Calculated properties

Mn6AgAlC2 (space group P4/mmm) by r2SCAN -> total magnetic moment per atom 1.95 μ_B/atom
Ba3O9TaTi2 (space group P4/mmm, No. 123) by PBE (remark: doubtful) -> total magnetic moment per atom 0.04 μ_B/atom
Sr2FeSn2O7 (space group P-421m) by r2SCAN -> total magnetic moment per atom 0.00 μ_B/atom
NaNbV2O8 (space group Pmmn) by PBE+U -> total magnetic moment per atom 0.00 μ_B/atom